Computed values

1. LaNi2In intermetallic (Pmma), (101) facet, outermost layer half a layer of Ni, subsurface In: DFT-r2SCAN work function φ 4.18 eV
2. Y5Ge6 (yttrium germanide) (Cmmm), (110) facet, outermost layer Ge, subsurface Y, Ge and Y: DFT-r2SCAN displacement of surface germanium atoms away from the middle of the slab 0.01 Å
3. Ta5N6 (P63/mcm), (10-10) surface, ending in Ta2N2 over Ta2N2 and, on the other side, ending in TaN2 over Ta2N2: DFT-r2SCAN mean specific surface energy 2.65 J/m2, average of the principal surface stresses (mean of both faces, tension positive) 0.7 N/m
4. ZnGeN2 (P21/c), (100) surface, ending in Zn over N: DFT-r2SCAN displacement of surface zinc atoms away from the middle of the slab -0.31 Å